DFT results

Si(001)/SiO₂ interface, model 2, Si dangling bond (backed by three Si, a centre of the Pb family) near the interface, 1.2 Å into the Si from interface 2, total charge 0, reaction: Si-H + H′2 → Si-H′ + HH′ by r2SCAN+rVV10 (remark: one path at one site in one model; the reactants have a lower arrangement; the same calculation in HSE06 missed its lab check) -> ΔE‡ (forward) 2.35 eV, reaction energy -0.15 eV
a regular O atom near the interface of amorphous SiO2 on amorphous InGaZnO4, 0.1 Å into the amorphous SiO2 from interface 2, total charge +1, reaction: O-H → H on another O, sought towards the channel's middle by r2SCAN (remark: one path at one site in one model; not checked against measurements) -> ΔE‡ (forward) 0.85 eV, energy of the transition state relative to the final state 1.42 eV, reaction energy -0.57 eV
a Ge dangling bond (backed by three Ge) near the interface of GeO2 on Ge(001), 1.5 Å into the Ge from interface 2, total charge 0, reaction: Ge-H → bare Ge + H in a nearby bond by r2SCAN (remark: one path at one site in one model; may include a change elsewhere in the stack; more than one step, with one saddle converged; not checked against measurements) -> ΔE‡ (forward) 1.63 eV
oxygen vacancy near the a-HfO₂/a-InGaZn₄O₇ interface, 6.6 Å into the amorphous InGaZn4O7 from interface 2, total charge 0, reaction: the O vacancy + H2 → 2 H on its cations by HSE06 (remark: one path at one site in one model; not checked against measurements) -> ΔE‡ (forward) 0.85 eV, energy of the transition state relative to the final state 1.41 eV, reaction energy -0.56 eV
V_O near an interface of HfO₂/SiO₂/Si(001), 0.3 Å into the Si from interface 1, the upper (001) face of Si against SiO2, total charge 0, reaction: Si-Si + NH3 → Si-NH2 + H-Si by RPBE (remark: one path at one site in one model; not checked against measurements) -> ΔE‡ (forward) 3.82 eV, energy of the transition state relative to the final state 1.20 eV, reaction energy 2.62 eV
regular Si-N bond near the interface of nitrided SiO2 on 4H-SiC(11-20), 0.8 Å into the 4H-SiC from interface 1, total charge 0, reaction: among the atoms of Si-N + H2O, a step that breaks Si-O and O-H and forms Si-O, Si-O and N-H by HISS (remark: one path at one site in one model; a more direct path may be much lower; not checked against measurements) -> ΔE‡ (forward) 1.89 eV, energy of the transition state relative to the final state 1.33 eV
oxygen vacancy near the a-HfO₂/a-InGaZnO₄ interface, 0.7 Å into the amorphous HfO2 from interface 2, total charge +1, reaction: H in the O vacancy → the vacancy + H on a nearby anion by HISS (remark: one path at one site in one model; not checked against measurements) -> ΔE‡ (forward) 2.09 eV, energy of the transition state relative to the final state 0.56 eV, reaction energy 1.52 eV
a regular Si-Si bond near the interface of Si4O5N2 on Si(001), 1.0 Å into the Si from interface 1, total charge +1, reaction: among the atoms of Si-H-Si, a step that breaks Si-H and Si-H and forms Si-Si and O-H by HISS (remark: one path at one site in one model; a more direct path may be much lower; not checked against measurements) -> ΔE‡ (forward) 2.21 eV